Calculated properties

1. HfAl2Ga6 (P6/mmm, #191): rSCAN (remark: doubtful: the k-mesh, or the interpolation on it, may be too coarse) density of electronic states g(E) within roughly 0.2 eV on either side of the Fermi level 0.388 states/eV per atom